crystal  method  shortest adsorbate-to-substrate Ru–Si bond distance [Å]  shortest ruthenium-ruthenium bond from adsorbate to surface [Å]  internal Ru-C bond length of the adsorbate [Å]  internal C-O bond length of the adsorbate [Å]
Ru(CO) adsorbed at the Ru/Si-terminated (110) face of CsCl-type RuSi  rev-vdW-DF2  2.29  2.76  1.88  1.16